Simulation summary

| crystal | method | remark | closest Al separation at the diffusion saddle point (lowest-barrier hop) [Å] | adatom height at the transition state of the easiest hop, relative to the clean surface's outermost atom [Å] | Bader charge at the transition state of the lowest-barrier hop [e] | unsigned Hirshfeld spin moment of the adatom in the transition state for the easiest hop [μB] |
|---|---|---|---|---|---|---|
| single Al adatom on Al(111) with 25% of the surface-layer atoms replaced by Co | DFT-PBEsol | probably depends on the cell's size; the clean slab's structure differs between functionals; the added element's arrangement is assumed | 2.59 | 1.48 | 0.02 | 0.00 |